{"compound": "Zn2Sn5P8", "space_group": "P-42m", "system": "neutral Zn vacancy (V_{Zn}), Zn-rich conditions", "method": "r²SCAN", "defect formation energy [eV]": 3.33}
{"compound": "KBTeO5", "space_group": "Pna21", "system": "neutral O vacancy (V_{O}), O-rich conditions", "method": "r²SCAN", "defect formation energy [eV]": 1.87}
{"compound": "Y5As4Te", "space_group": "Immm", "system": "neutral Te vacancy (V_{Te}), Te-rich conditions", "method": "r2SCAN+rVV10", "defect formation energy [eV]": 3.78}
{"compound": "LiGaWTeO8", "space_group": "P2", "system": "neutral O vacancy, O-rich", "method": "r²SCAN", "defect formation energy [eV]": 1.95}